a free-standing (111) film of 8 cation layers cut from monoclinic (P21/c) Hf0.5Zr0.5O2, Hf and Zr in alternate planes, with 4 × (O replaced by 2 F) on each face per 49 Å² cell; one-shot HSE06 on r2SCAN+rVV10 orbitals and geometries (remark: not checked against measurements; the k-mesh can miss a band edge); EA (bulk band edge, higher-vacuum-level surface) 5.16 eV; χ (bulk CBM, lower-E_vac side) 5.14 eV
free-standing ZrO2 slab (parent phase: antipolar orthorhombic Pbca, orientation: (211), cation layers: 5), 10.1 × 5.3 × 5.1 Å cell setting, +1.5% equibiaxial strain, adsorbate-free; one-shot HSE06 on r2SCAN+rVV10 orbitals and geometries (remark: not checked against measurements; the k-mesh can miss a band edge); Eea relative to the bulk conduction-band edge (mean of both sides) 2.57 eV
substrate-free HfO2 film 12 cation layers thick, cut parallel to the (001) plane of the monoclinic P21/c crystal, no adsorbates; r2SCAN+rVV10 (remark: not checked against measurements; the k-mesh can miss a band edge); Eea relative to the bulk conduction-band edge (mean of both sides) 3.19 eV
freestanding GaN thin film with (10-10) orientation and 6 cation layers derived from the wurtzite structure (P63mc), 2 by 1 cell, each surface having taken up 2 HCl for every 33 Å²; r2SCAN+rVV10 (remark: not checked against measurements; sensitive to the arrangement of H; the k-mesh can miss a band edge); Eea relative to the bulk conduction-band edge (mean of both sides) 5.37 eV